Relaxed structures from a DFT study of the reaction AsH2C(CH3)3(g) → AsHC(CH3)3* + H* (dissociative adsorption) at neighbouring atoms of two dimers in one row (bare Si and bare Si) on clean Si(001)-2×1

They can include metastable forms and reference structures, such as a clean host or a free molecule. Learned potentials proposed many of the starting structures, and made any amorphous part.

A slab (AsC4H43Si112), relaxed in r2SCAN+rVV10 with the first 64 atoms held:
160
Lattice="15.3748 0 0 0 15.3748 0 0 0 27.5" pbc="T T F"
H 1.922 0.789 6
H 5.766 0.789 6
H 9.609 0.789 6
H 13.453 0.789 6
H 1.922 3.055 6
H 5.766 3.055 6
H 9.609 3.055 6
H 13.453 3.055 6
H 1.922 4.633 6
H 5.766 4.633 6
H 9.609 4.633 6
H 13.453 4.633 6
H 1.922 6.899 6
H 5.766 6.899 6
H 9.609 6.899 6
H 13.453 6.899 6
H 1.922 8.476 6
H 5.766 8.476 6
H 9.609 8.476 6
H 13.453 8.476 6
H 1.922 10.742 6
H 5.766 10.742 6
H 9.609 10.742 6
H 13.453 10.742 6
H 1.922 12.32 6
H 5.766 12.32 6
H 9.609 12.32 6
H 13.453 12.32 6
H 1.922 14.586 6
H 5.766 14.586 6
H 9.609 14.586 6
H 13.453 14.586 6
Si 1.922 1.922 6.968
Si 5.766 1.922 6.968
Si 9.609 1.922 6.968
Si 13.453 1.922 6.968
Si 1.922 5.766 6.968
Si 5.766 5.766 6.968
Si 9.609 5.766 6.968
Si 13.453 5.766 6.968
Si 1.922 9.609 6.968
Si 5.766 9.609 6.968
Si 9.609 9.609 6.968
Si 13.453 9.609 6.968
Si 1.922 13.453 6.968
Si 5.766 13.453 6.968
Si 9.609 13.453 6.968
Si 13.453 13.453 6.968
Si 0 1.922 8.327
Si 3.844 1.922 8.327
Si 7.687 1.922 8.327
Si 11.531 1.922 8.327
Si 0 5.766 8.327
Si 3.844 5.766 8.327
Si 7.687 5.766 8.327
Si 11.531 5.766 8.327
Si 0 9.609 8.327
Si 3.844 9.609 8.327
Si 7.687 9.609 8.327
Si 11.531 9.609 8.327
Si 0 13.453 8.327
Si 3.844 13.453 8.327
Si 7.687 13.453 8.327
Si 11.531 13.453 8.327
Si 3.88 0 9.694
Si 7.65 0 9.693
Si 11.57 0 9.676
Si 15.328 0 9.675
Si 3.893 3.844 9.676
Si 7.65 3.844 9.676
Si 11.567 3.842 9.692
Si 15.338 3.842 9.69
Si 3.882 7.687 9.694
Si 7.653 7.688 9.694
Si 11.571 7.687 9.674
Si 15.326 7.687 9.671
Si 3.893 11.53 9.676
Si 7.65 11.531 9.676
Si 11.567 11.532 9.693
Si 15.337 11.533 9.69
Si 1.903 0.001 10.941
Si 9.621 0 10.946
Si 1.939 3.842 10.934
Si 9.598 3.847 10.948
Si 1.901 7.688 10.933
Si 9.625 7.687 10.945
Si 1.939 11.534 10.934
Si 9.598 11.527 10.948
Si 13.449 0 11.126
Si 5.772 3.847 11.13
Si 13.45 7.687 11.122
Si 5.772 11.527 11.13
Si 5.766 0 11.159
Si 13.453 3.843 11.153
Si 5.767 7.687 11.159
Si 13.453 11.532 11.153
Si 1.921 1.924 12.267
Si 9.606 1.922 12.271
Si 1.913 5.765 12.257
Si 9.604 5.764 12.27
Si 1.912 9.611 12.256
Si 9.603 9.61 12.27
Si 1.921 13.452 12.267
Si 9.606 13.452 12.272
Si 13.446 1.908 12.548
Si 13.443 5.777 12.542
Si 13.444 9.598 12.542
Si 13.446 13.466 12.549
Si 5.769 1.937 12.551
Si 5.779 5.756 12.557
Si 5.778 9.619 12.557
Si 5.769 13.438 12.55
Si 0.101 1.809 13.799
Si 11.42 1.813 13.805
Si 3.739 2.037 13.8
Si 7.792 2.037 13.81
Si 3.732 5.653 13.78
Si 7.821 5.678 13.796
Si 0.097 5.878 13.794
Si 11.422 5.889 13.798
Si 0.097 9.494 13.795
Si 11.422 9.487 13.797
Si 3.731 9.724 13.78
Si 7.82 9.695 13.796
Si 3.74 13.34 13.799
Si 7.792 13.337 13.811
Si 0.1 13.563 13.798
Si 11.419 13.563 13.806
Si 2.867 0.001 14.531
Si 8.664 0 14.537
Si 0.972 3.845 14.528
Si 10.554 3.856 14.523
Si 2.853 7.688 14.508
Si 0.972 11.528 14.528
Si 10.553 11.52 14.523
Si 8.562 7.686 14.802
Si 8.333 3.856 15.249
Si 8.332 11.517 15.25
Si 0.644 -0.001 15.252
Si 10.886 0.001 15.261
Si 3.198 3.852 15.252
Si 0.636 7.686 15.256
Si 10.94 7.688 15.29
Si 3.198 11.525 15.251
H 5.426 6.396 16.136
H 5.427 8.962 16.117
As 7.917 7.686 17.121
C 5.389 6.429 17.229
C 5.393 8.949 17.21
H 4.335 6.41 17.522
H 4.339 8.978 17.506
H 5.859 5.52 17.61
H 5.868 9.862 17.573
H 8.555 6.529 17.833
C 6.044 7.692 17.773
H 8.561 8.84 17.833
C 6.062 7.704 19.296
H 6.555 6.82 19.704
H 5.03 7.708 19.659
H 6.556 8.595 19.69

A slab (AsC4H43Si112), relaxed in r2SCAN+rVV10 with the first 64 atoms held:
160
Lattice="15.3748 0 0 0 15.3748 0 0 0 27.5" pbc="T T F"
H 1.922 0.789 6
H 5.766 0.789 6
H 9.609 0.789 6
H 13.453 0.789 6
H 1.922 3.055 6
H 5.766 3.055 6
H 9.609 3.055 6
H 13.453 3.055 6
H 1.922 4.633 6
H 5.766 4.633 6
H 9.609 4.633 6
H 13.453 4.633 6
H 1.922 6.899 6
H 5.766 6.899 6
H 9.609 6.899 6
H 13.453 6.899 6
H 1.922 8.476 6
H 5.766 8.476 6
H 9.609 8.476 6
H 13.453 8.476 6
H 1.922 10.742 6
H 5.766 10.742 6
H 9.609 10.742 6
H 13.453 10.742 6
H 1.922 12.32 6
H 5.766 12.32 6
H 9.609 12.32 6
H 13.453 12.32 6
H 1.922 14.586 6
H 5.766 14.586 6
H 9.609 14.586 6
H 13.453 14.586 6
Si 1.922 1.922 6.968
Si 5.766 1.922 6.968
Si 9.609 1.922 6.968
Si 13.453 1.922 6.968
Si 1.922 5.766 6.968
Si 5.766 5.766 6.968
Si 9.609 5.766 6.968
Si 13.453 5.766 6.968
Si 1.922 9.609 6.968
Si 5.766 9.609 6.968
Si 9.609 9.609 6.968
Si 13.453 9.609 6.968
Si 1.922 13.453 6.968
Si 5.766 13.453 6.968
Si 9.609 13.453 6.968
Si 13.453 13.453 6.968
Si 0 1.922 8.327
Si 3.844 1.922 8.327
Si 7.687 1.922 8.327
Si 11.531 1.922 8.327
Si 0 5.766 8.327
Si 3.844 5.766 8.327
Si 7.687 5.766 8.327
Si 11.531 5.766 8.327
Si 0 9.609 8.327
Si 3.844 9.609 8.327
Si 7.687 9.609 8.327
Si 11.531 9.609 8.327
Si 0 13.453 8.327
Si 3.844 13.453 8.327
Si 7.687 13.453 8.327
Si 11.531 13.453 8.327
Si 3.876 0 9.696
Si 7.652 0 9.689
Si 11.577 0.001 9.676
Si 15.332 0 9.676
Si 3.883 3.844 9.677
Si 7.644 3.845 9.679
Si 11.563 3.839 9.689
Si 15.332 3.841 9.691
Si 3.895 7.688 9.688
Si 7.654 7.688 9.691
Si 11.577 7.688 9.671
Si 15.346 7.687 9.677
Si 3.882 11.53 9.679
Si 7.643 11.529 9.681
Si 11.558 11.534 9.692
Si 15.331 11.533 9.691
Si 1.901 0 10.949
Si 9.625 0.001 10.937
Si 1.926 3.836 10.942
Si 9.598 3.843 10.945
Si 1.927 7.687 10.94
Si 9.63 7.691 10.936
Si 1.925 11.537 10.944
Si 9.593 11.524 10.954
Si 13.458 0.001 11.131
Si 5.761 3.852 11.131
Si 13.462 7.686 11.116
Si 5.761 11.523 11.133
Si 5.767 0.001 11.152
Si 13.445 3.836 11.151
Si 5.774 7.689 11.159
Si 13.443 11.537 11.152
Si 1.925 1.92 12.281
Si 9.613 1.918 12.267
Si 1.983 5.762 12.26
Si 9.621 5.767 12.253
Si 1.982 9.611 12.264
Si 9.605 9.604 12.274
Si 1.924 13.454 12.28
Si 9.615 13.458 12.264
Si 5.771 1.935 12.542
Si 13.414 5.778 12.533
Si 13.413 9.593 12.533
Si 5.77 13.442 12.542
Si 13.453 1.91 12.56
Si 5.761 5.759 12.559
Si 5.757 9.618 12.565
Si 13.454 13.467 12.556
Si 7.826 5.687 13.743
Si 0.107 1.799 13.823
Si 11.422 1.809 13.808
Si 3.753 2.031 13.805
Si 7.793 2.035 13.799
Si 3.731 5.748 13.819
Si 0.087 5.758 13.756
Si 11.404 5.903 13.821
Si 11.405 9.466 13.824
Si 0.085 9.613 13.758
Si 3.729 9.625 13.826
Si 7.807 9.688 13.777
Si 3.752 13.346 13.803
Si 7.795 13.352 13.794
Si 0.105 13.577 13.821
Si 11.424 13.572 13.802
Si 2.875 0.001 14.536
Si 8.67 0.006 14.536
Si 1.071 3.794 14.535
Si 10.549 3.854 14.513
Si 1.15 7.684 14.521
Si 10.566 11.523 14.506
Si 1.064 11.58 14.532
Si 8.516 7.687 14.808
Si 3.277 3.872 15.234
Si 8.328 3.868 15.21
Si 3.344 7.683 15.171
Si 3.268 11.507 15.233
Si 8.351 11.523 15.2
Si 0.652 0 15.279
Si 10.892 0.001 15.27
Si 10.892 7.684 15.351
H 5.843 6.922 16.456
As 7.234 7.378 16.83
H 6.302 10.256 16.879
H 4.944 9.252 17.43
H 7.742 6.16 17.55
C 5.888 9.712 17.731
H 8.622 9.901 17.855
C 6.871 8.688 18.284
H 5.669 10.448 18.511
C 8.194 9.328 18.68
H 8.926 8.587 19.012
H 5.329 7.398 19.126
C 6.25 7.898 19.431
H 8.017 10.021 19.508
H 6.938 7.154 19.836
H 5.998 8.595 20.236
